Computed values

InSn2Sb in R3m by r²SCAN → magnetic moment 0.00 μB per atom
RuBe3 in Pmmn by r²SCAN → formation energy -0.40 eV per atom
rock salt strontium telluride by Boltzmann equation in r2SCAN+rVV10 → share of the lattice thermal conductivity that is tunnelling between modes at 300 K by the Boltzmann equation in r2SCAN 0.48 %, ratio of the best direction's lattice thermal conductivity to the worst's at 300 K by the Boltzmann equation in r2SCAN 1.00, lattice thermal conductivity in its worst direction at 300 K by the Boltzmann equation in r2SCAN 11.19 W/(m K), mean width of the phonons, as a share of their frequency, at 300 K by the Boltzmann equation in r2SCAN 0.83 %, mean lattice thermal conductivity at 300 K by the Boltzmann equation in r2SCAN 11.19 W/(m K)
DyMg$_2$S$_3$ in P$\bar{3}$m1, no. 164, (10$\bar{1}$2) surface by r2SCAN+rVV10 → surface energy 0.73 J/m²